formula & case & method & remark & ΔE‡ (from the adsorbed state) [eV] \\
\hline
methyl-functionalized amorphous SiO$_{2}$ (model of SiOCH) with 2.8 Si-CH$_{3}$/nm² and 1.4 OH/nm² & reaction C-H* + RuO4 → C-(RuO4·H)*, surface cell area 1.45 nm² & rev-vdW-DF2//r2SCAN+rVV10 & r2SCAN+rVV10 missed its lab check on barriers; a lower, reacted state exists; one patch of a glass that a learned potential made; the slab may have a lower form & 1.30 \\